Calculated properties

Calculations on MgZn3O4 in Amm2 (+1% uniaxial strain along [100]) with rigid-ion Morse (force field) yield an energy relative to the unstrained cell of 0.355 meV/atom and a uniaxial stress, positive in tension of 0.915 GPa.
Calculations on TiSi₅N₈ in I4̄ with PBE yield an energy of formation of -1.0 eV per atom.
With r2SCAN, we obtain for ordered HgS₀.₂₅Se₀.₇₅ in P3m1 (+2.4% (0001) biaxial strain) a calculated band gap of 0.0 eV.
Calculations on Sr₃Ru₂O₅Br₂ in I4/mmm with PBEsol yield an energy of formation of -1.8 eV per atom.
Calculations on GeSi₂N₄ in P2₁/m ([001] axis strained uniaxially by +0.8%) with GFN1-xTB (tight binding) yield a calculated smallest direct gap of 3.813 eV.
With PBEsol, we obtain for GaAlN2 in P3m1 (+3% biaxial strain in the (0001) plane) a volume of 11 Å³ per atom.
With HSE06@PBE, we obtain for Li4PbSe2I2 in P4/mmm a calculated smallest direct gap of 1.422 eV.
Calculations on Zr₃Si₃N₈ in R3 (-2.4% (0001) biaxial strain) with PBEsol yield a mean electron mass of 1.19 electron masses.
Calculations on ordered SnIn₀.₅Al₁.₅O₄ in Cm with PBEsol yield a hole mass (harmonic mean over directions) of 1.035 m_e.
With PBE+D3(BJ), we obtain for TaW2MoS8 in P-6m2 a density of states within about 0.4 eV of the Fermi level of 0.174 states/eV per atom.
Calculations on BaCo2Ge2O8 in P1 with r2SCAN yield a net moment of 0.6 μB per atom.
With PBEsol, we obtain for ordered Mg₀.₂Zn₀.₈S in R3m (+3% (0001) biaxial strain) a mean electron mass of 0.17 electron masses.